First-principles data

| crystal | symmetry | case | functional | remark | result |
|---|---|---|---|---|---|
| Co(0001), with a full layer of H in fcc hollows | - | reaction BuSH → SH* + C4H9* (BuSH = butanethiol), 0.84 nm² cell | rev-vdW-DF2//r2SCAN+rVV10 | r2SCAN+rVV10 missed its lab check on barriers | energy barrier with respect to the adsorbed state 1.87 eV; apparent activation energy relative to the separated reactants 1.34 eV |
| diamond cubic Si | Fd-3m | interstitial Ru | DD-RSH-CAM | - | Ru–Si nearest-neighbour bond length for charge +1 2.41 angstrom; Ru–Si nearest-neighbour bond length for charge 0 2.41 angstrom |
| hcp ruthenium metal | P63/mmc | r2SCAN structure | r2SCAN + SOC + Boltzmann transport with a constant mean free path | the same calculation in r2SCAN missed its lab check | apparent carrier conc. n_Hall at 295 K (from magnitude of avg. R_H) 24.8 ×10²² cm⁻³; μ_H(295 K) per nm of mean free path 0.543 cm²/Vs |
| aqueous reaction HF + H11N5Si3 (SMILES N[Si]1(N)N[SiH2]N[SiH2]N1) → SiF(NH2)2(NHSiH2NHSiH2NH2) | - | undissociated molecules at 1 mol/L in pure water, no explicit solvent | LC-ωPBE-D3(BJ)/SMD//B3LYP-D4 | checked against only a few measurements; the continuum hydrates HF too weakly | ΔG_rxn at 25 °C -65.8 kJ mol⁻¹ |
| amorphous Ta2O5 with 4.7×10¹⁴ OH/cm² | - | RuO4 adsorbed, 1.27 nm² cell | r2SCAN+rVV10 | one patch of a glass that a learned potential made; the slab has a lower form | change in the cell's dipole moment on adsorption (positive if its positive end points outward) -0.11 e Å; zero-point vibrational energy correction to E_ads 0.02 eV; ΔS_ads (harmonic, 250 °C, 1 bar) -146 J/(mol K) |
| amorphous indium-gallium oxide (1:5 In:Ga) | - | Ga atom (bonded to 5 O; to 6 O without the defect; 2.23 Å from the defect) at an O vacancy (charge +2; the missing O was bonded to 4 Ga; nearest metals Ga at 2.2 Å, Ga at 2.2 Å, Ga at 2.5 Å, Ga at 2.7 Å and Ga at 3.5 Å) | r2SCAN | not checked against measurements; a learned potential made the glass; without the cell's charged background, about 0.2 eV higher per unit of positive charge; with the core hole its sign may differ | initial-state Ga 1s core-level binding energy shift relative to the Ga average in the defect-free film -0.06 eV; initial-state Ga 1s core-level binding energy shift relative to the same atom in the defect-free structure 0.48 eV |
| hexagonal ScRh6P4 | P-6 | r2SCAN structure | r2SCAN | - | ballistic-limit conductance per cross-sectional area, current crossing the (0001) plane 0.359 ×10¹⁵ S/m²; ballistic-limit conductance per cross-sectional area, current crossing the (10-10) plane 0.148 ×10¹⁵ S/m²; ballistic-limit conductance per cross-sectional area, current crossing the (11-20) plane 0.152 ×10¹⁵ S/m²; ballistic-limit conductance per cross-sectional area, current crossing the (10-11) plane 0.313 ×10¹⁵ S/m² |
| NH2/NH-terminated amorphous Si3N4 (4.3 NH2/nm², 4.3 NH/nm²) | - | MoOF4 adsorbed on a full inhibitor layer of acetylacetone (enol) (bound by Hacac + NH2* → C5H7O2* + NH3; 3.4 per nm²), 1.16 nm² cell, gas at 10 Pa | transition-state theory on optB88-vdW//r2SCAN+rVV10 | not checked against measurements; one patch of a glass that a learned potential made; the slab has a lower form; with estimated vibrations | base-10 logarithm of the equilibrium fractional coverage of the intact adsorbate at 400 °C, without reactions -2.9 |
| near-interfacial H_i defect in an a-Al2O3/a-In3GaZn2O8 stack | - | 2.5 Å into the amorphous In3GaZn2O8 from interface 1, bonded to 1 O at charge +1, bonded to 1 O at charge -1 | HSE06 | one site in one model; shallow levels aren't counted | q for E_VBM ≤ E_F ≤ E_CBM in a-In3GaZn2O8 1 e |
| an N dangling bond (backed by two Si) near the interface of SiO2 on Si3N4 | - | 3.7 Å into the amorphous Si3N4 from interface 2 | TASK | one site in one model; the glass itself may hold the carrier; the same calculation in HSE06 missed its lab check | 0/-1 trap level above the valence band edge of amorphous Si3N4 0.58 eV |
| hexagonal titanium diboride (TiB2) | P6/mmm | vacancy-mediated migration of silver, on Ti's site, paired with a vacancy of Ti | optB86b-vdW on r2SCAN geometries | not checked against measurements; may not be converged with the cell's size | solute–vacancy binding enthalpy at 0 K (positive when the pair is bound) 0.15 eV |
| amorphous gallium-zinc oxide (1:2 Ga:Zn) | - | O atom (neighbours Ga at 1.81 Å (which has 4 O), Zn at 1.91 Å (4 O), Zn at 1.93 Å (4 O); 3.76 Å from the defect) at an O vacancy (charge 0; the missing O was bonded to 2 Ga and 1 Zn; nearest metals Ga at 1.6 Å, Ga at 1.6 Å, Zn at 2.9 Å, Zn at 3.4 Å and Zn at 3.4 Å) | r2SCAN ΔSCF | not checked against measurements; a learned potential made the glass; includes a lasting rearrangement of the glass | O 1s chemical shift in binding energy, referenced to the average of all O sites in the defect-free film 0.14 eV |
| gaseous V(NH2)4⁻ | - | triplet, anion of: tetraamidovanadium | B2GP-PLYP-D3(BJ)//ωB97X-D3(BJ) | the singlet is spin-contaminated, so the true gap is probably about twice this | S–T gap E_singlet − E_triplet (without ZPVE) 0.57 eV |
| N_O defect in a-In-Ga-Zn-O with a cation ratio of In:Ga:Zn = 5:1:6 | - | at an O site originally bonded to Zn at 1.91 Å, Zn at 1.93 Å, Zn at 1.94 Å, Zn at 1.98 Å | HSE06 | a learned potential made the glass; not checked against measurements, and a related check on crystals missed; one site in one model | energy of reaction of ½N2 with the oxygen vacancy of charge 0 to give a filled site of charge -1 (Fermi level at the bottom of the conduction band, negative if energetically favourable) 0.84 eV; energy of reaction of ½N2 with the oxygen vacancy of charge +2 to give a filled site of charge -1 (Fermi level at the bottom of the conduction band, negative if energetically favourable) 0.66 eV |
| AlN(10-10) fully covered with Al–NH2 and N–H groups (one adsorbate per top-layer Al or N) | - | band of the Al-N stretch of NH2 bonded to Al (mixed with the motion of the slab's own bonds; 2 modes per cell) at the reacting site before the step N-H* + SiMe3(NMe2) → N-SiMe3* + HNMe2, 0.9 nm² cell | rev-vdW-DF2 | - | mean internuclear distance r of the bonds taking part in the stretch 1.844 angstrom |
| silicon-rich a-SiN:H ([H] = 13 at.%, cell composition Si52N56H16) | - | reaction Si-N + HF → Si-F + H-N of one molecule with one Si-N bond, at one 1.71 Å bond picked as typical, with the attacked Si bonded to 1 H and 3 N, and the leaving N to 3 Si at angles of 115° and 118° to the bond | r2SCAN+rVV10 | barely checked against measurements; the glass is a bond-switching model; probably about 0.2 eV too low, to judge by coupled cluster on molecules; the attacked bond doesn't fully break | TS energy (relative to the isolated molecule and bare glass) 0.94 eV; ΔE‡ relative to the molecule's lowest minimum beside the bond 1.05 eV |
| gas-phase reaction WF2(OH)4 → WF2(OH)3 + OH | - | - | PBE0-D3(BJ) | - | W-L bond length in the reactant (L = leaving ligand, bound through O) 1.906 angstrom; total Wiberg-Mayer bond order to the leaving ligand 0.88; relaxed force constant of the bond that breaks 294 N/m; sum of Bader atomic charges over the leaving ligand in the reactant -0.54 e; electronic dissociation energy to unrelaxed fragments 462 kJ mol⁻¹ |
| Ca-doped tetragonal (P42/nmc) HfO2 with Ca on 6.25% of cation sites and compensating vacancies on 3.12% of O sites | - | clamped to the polar phase's (111) plane at -2% biaxial strain, in its own lowest orientation, one quasi-random Hf30Ca2O62 cell | r2SCAN+rVV10 | the tetragonal cell is distorted, and is tetragonal only on average | average dynamical charge of Ca, Born (transverse) 2.54 e; average dynamical charge of Hf, Born (transverse) 5.16 e; average dynamical charge of O, Born (transverse) -2.58 e |
| W5 cluster on Pt(111) | - | unreacted with the surface | r2SCAN+rVV10 | this method missed its lab check; rests on an intact structure that is metastable against reacting with the surface; the program warned about an electronic state | energy of the heaped or upright form less the flat-lying form 0.33 eV |
| the gas-phase reaction Sn(acac)2 + H2O → Sn(OH)(acac) + Hacac | - | acac: acetylacetonato | transition-state theory on CCSD(T)//PBE0-D3(BJ) | not checked against measurements; the barrier from the reactants' complex may be much higher | log10(k′/s⁻¹), with k′ the pseudo-first-order rate constant at 100 Pa co-reactant and 200 °C -5.0; log10(k′/s⁻¹), with k′ the pseudo-first-order rate constant at 100 Pa co-reactant and 300 °C -3.7; log10(k′/s⁻¹), with k′ the pseudo-first-order rate constant at 100 Pa co-reactant and 400 °C -2.7 |
| reaction Ti(N(CH3)2)2* + H* → Ti(N(CH3)2)* + HN(CH3)2* on Si-terminated C49-TiSi2(021) (axes a < c < b) | - | - | harmonic transition-state theory on optB88-vdW//rev-vdW-DF2 | the same calculation in rev-vdW-DF2 missed its lab check on barriers; the saddle is only one stage's, and another may be higher; DFT didn't follow the whole path | base-10 logarithm of the per-site forward rate constant in s⁻¹ at 200 °C and unit coverages -0.9; base-10 logarithm of the per-site forward rate constant in s⁻¹ at 300 °C and unit coverages 1.8; base-10 logarithm of the per-site forward rate constant in s⁻¹ at 400 °C and unit coverages 3.7; log10(k_rev/s⁻¹) at 300 °C, per site at unit coverages 4.1 |
| hydroxylated α-Al2O3(0001), with 15.3 bridging OH per nm² | - | band of the O-H stretch of hydrogen-bonded OH bonded to two Al and Hf (2 modes per cell) at the reacting site before the step O-H* + O-HfCl3* → (O)2HfCl2* + HCl (earlier: HfCl4 binds at O-H and loses Cl as HCl), 1.4 nm² cell | rev-vdW-DF2 | not checked against measurements | I_IR per cell (E ⊥ surface) 10 km/mol |
| an isolated pair of neutral C and Br atoms | - | lowest electronic state found, relative to the separate atoms | scalar-relativistic PBE0 | not checked against measurements | interatomic potential at 0.4 Å 875.0 eV; interatomic potential at 0.45 Å 629.2 eV; interatomic potential at 0.5 Å 463.3 eV; interatomic potential at 0.6 Å 268.0 eV; interatomic potential at 0.7 Å 165.3 eV; interatomic potential at 0.8 Å 103.6 eV |
| H atom loss from gaseous MoHCl to form MoCl | - | - | r2SCAN-D4//ωB97X-D3(BJ) | not checked against measurements | bond dissociation energy at 0 K 2.44 eV |
| aqueous half-reaction [MoOCl2(OH)(H2O)2] + H⁺ + e⁻ ⇌ [MoOCl2(H2O)3] | - | - | ωB97M-V/C-PCM//B3LYP-D4 with no outer waters | the same calculation in ωB97M-V/SMD missed its lab check | standard electrode potential vs SHE 0.13 V |
| t-HfO2 (101) slab in vacuum (P42/nmc, 5 cation layers) | - | indexed on a 3.6 × 3.6 × 5.2 Å cell, with 1 NH3 taken up on each face per 45 Å² cell | r2SCAN+rVV10 | not checked against measurements; it may have no barrier to the lower form; only metastable | E_surf (mean of both faces, relative to the crystal and free NH3 at 0 K) 1.04 J m-2; E_rel w.r.t. monoclinic P21/c bulk and NH3(g) at 0 K 419.2 meV per cation; [E(slab + n NH3) − E(bare slab) − n E(NH3)]/n -1.430 eV; excess energy over the most stable geometry identified for the same slab 34 meV per cation |
| Sb-doped tetragonal (P42/nmc) ZrO2 with Sb on 12.5% of cation sites and compensating vacancies on 3.12% of O sites | - | stress-free, one quasi-random Zr28Sb4O62 cell | r2SCAN | not checked against measurements; the tetragonal cell is distorted, and is tetragonal only on average | shortest edge length of the pseudo-cubic unit cell 5.107 angstrom; intermediate axis length of the pseudocubic unit cell 5.143 angstrom; length of the longest pseudocubic cell edge 5.273 angstrom |
| 180° domain wall on the (11-20) plane in wurtzite Al0.750Mg0.125Zr0.125N | - | the armchair inversion boundary, one random arrangement of 240 sites | PBEsol on r2SCAN+rVV10 geometries | not checked against measurements | γ_DW 246 mJ/m²; average Peierls-type barrier for one-step motion of a flat domain wall 169 mJ/m² |
| gaseous AuBr | - | name: gold monobromide | B2GP-PLYP-D3(BJ)//ωB97X-D3(BJ) | not checked against measurements; includes a large, rough spin-orbit shift | vertical ionization energy 9.80 eV; adiabatic IP 9.81 eV |
| initially bare Al(110), after adsorbing 6.7 O per nm² | - | reaction 1/2 O2(g) → O(surface), 0.90 nm² cell | RPBE//r2SCAN+rVV10 | r2SCAN+rVV10 missed its lab check; a rebuilt layer, which a real surface needn't reach | mean energy of reaction for building up this coverage from zero -4.08 eV; average reaction energy from 4.4 per nm² to this coverage -4.36 eV |
| Al in place of Hf at the 180° domain wall on (100) in polar orthorhombic (Pca21) HfO2 | - | with the tetragonal pattern kept and the polar layers in register, charge -1, defect at (0.5, 0, 0.5) of the non-polar parent's cell, one defect per 51 Å² of wall, wall moving with oxygen staying in its cation tetrahedron | LDA on r2SCAN+rVV10 geometries | not checked against measurements; the wall slides freely from some places; the fixed cell favours places midway through a step; depends on the cell's width; uncorrected for its images' field, which can attract the wall | overall barrier to wall passage through the defect, lower-barrier direction 0.804 eV; overall activation energy for the domain wall to cross the defect, harder direction 0.807 eV |
| reaction ReO3(NH2)(g) + e⁻ → ReO2(NH2)⁺(g) + O⁻(g) + e⁻ | - | - | r2SCAN-D4//ωB97X-D3(BJ) | not checked against measurements | thermochemical threshold at 0 K 13.52 eV |